With r2SCAN+rVV10, we obtain for SnMoO3 in P21/c a volumetric mass density of 6.23 g/cm³, a signed distance to the hull of all other phases (positive above) of 51 meV/atom, a cohesive energy of 5.43 eV per atom and a N(E<sub>F</sub>) of 0.16 per eV per atom. Calculations on Ti2VSiP5 in Pmn21 with r2SCAN+rVV10 yield a volumetric mass density of 4.44 g/cm³, a signed distance to the hull of all other phases (positive above) of 44 meV/atom, a cohesive energy of 4.96 eV per atom and a N(E<sub>F</sub>) of 0.17 per eV per atom. Calculations on SrSiAs2 in I-42d with r²SCAN yield a volumetric mass density of 4.33 g/cm³, a signed distance to the hull of all other phases (positive above) of 31 meV/atom and a cohesive energy of 3.80 eV per atom. In the lab, BaTe (Fm-3m) shows a cohesive energy of 707 kJ/mol (heats of formation). In the lab, BaTe (phase not stated) shows a density of 5.13 g/cm³ (cubic). With r2SCAN+rVV10, we obtain for BaTe in #63 a volumetric mass density of 5.46 g/cm³, a signed distance to the hull of all other phases (positive above) of 105 meV/atom and a cohesive energy of 4.36 eV per atom. Calculations on NiSc2O5 in P-1 with r2SCAN+U yield a volumetric mass density of 4.19 g/cm³, a signed distance to the hull of all other phases (positive above) of 134 meV/atom and a N(E<sub>F</sub>) of 0.13 per eV per atom. Calculations on Cu<sub>3</sub>O<sub>5</sub>W in #7 with r2SCAN+U yield a volumetric mass density of 7.14 g/cm³ and a signed distance to the hull of all other phases (positive above) of 50 meV/atom. Calculations on Br<sub>2</sub>Cl<sub>4</sub>OTc<sub>2</sub> in #12 with r2SCAN+rVV10 yield a volumetric mass density of 4.17 g/cm³, a signed distance to the hull of all other phases (positive above) of 80 meV/atom and a cohesive energy of 3.63 eV per atom. With r2SCAN+rVV10, we obtain for MoO<sub>7</sub>ScV in #14 a volumetric mass density of 3.38 g/cm³, a signed distance to the hull of all other phases (positive above) of 39 meV/atom and a cohesive energy of 6.22 eV per atom. With r²SCAN, we obtain for Co<sub>2</sub>InTi in #123 a volumetric mass density of 8.18 g/cm³, a signed distance to the hull of all other phases (positive above) of 39 meV/atom, a cohesive energy of 4.36 eV per atom and a N(E<sub>F</sub>) of 0.49 per eV per atom. With r²SCAN, we obtain for CdGa<sub>2</sub>Sb<sub>2</sub>Te in #44 a volumetric mass density of 5.59 g/cm³ and a signed distance to the hull of all other phases (positive above) of 44 meV/atom. Calculations on FNW in #14 (spin polarisation off) with r²SCAN yield a volumetric mass density of 9.71 g/cm³, a cohesive energy of 5.86 eV per atom and a N(E<sub>F</sub>) of 0.271 per eV per atom. Calculations on Cu2PdGeO5 in P2/m with r²SCAN yield a volumetric mass density of 6.72 g/cm³, a signed distance to the hull of all other phases (positive above) of 34 meV/atom and a N(E<sub>F</sub>) of 0.03 per eV per atom. With r²SCAN, we obtain for ZrB8 in R-3m a volumetric mass density of 4.03 g/cm³, a signed distance to the hull of all other phases (positive above) of 166 meV/atom, a cohesive energy of 6.32 eV per atom and a N(E<sub>F</sub>) of 0.20 per eV per atom. With r2SCAN+rVV10, we obtain for C<sub>2</sub>HfN<sub>5</sub>Sc in #11 a volumetric mass density of 4.81 g/cm³, a signed distance to the hull of all other phases (positive above) of 49 meV/atom and a cohesive energy of 6.61 eV per atom. Calculations on HfS<sub>4</sub>Sr in #12 with r2SCAN+rVV10 yield a volumetric mass density of 4.82 g/cm³ and a cohesive energy of 5.11 eV per atom. Calculations on InO<sub>4</sub>RhSr in #26 with r²SCAN yield a volumetric mass density of 7.07 g/cm³, a signed distance to the hull of all other phases (positive above) of 19 meV/atom and a cohesive energy of 4.90 eV per atom.